Simulation summary

molybdenum dioxide [I4/m, #87] by r2SCAN+U => bulk modulus B_0 131 GPa
indium(I) selenide [P3̄m1, #164], (022̄1) surface plane by r2SCAN+rVV10 => γ_surf 0.39 J/m2